DFT results

formula & symmetry & functional & net spin moment [μB/atom] \\
\hline
VSnSrF6 & P-31c & r2SCAN+U & 0.33 \\